Calculated properties

- C-type Sc₂O₃, complex of a Sc vacancy and a H interstitial, charge -2, on the Sc site with 6 O at 2.08 to 2.16 Å, atom: Sc with 6 O at 1.99 to 2.22 Å, 3.2 Å from the defect: PBEsol ΔSCF on r²SCAN geometries (remark: such values missed their lab check, which had only other elements) Sc 2p core-level shift relative to the same site in the perfect crystal -0.80 eV, Sc 2p binding energy minus its site-averaged value in the defect-free lattice -0.74 eV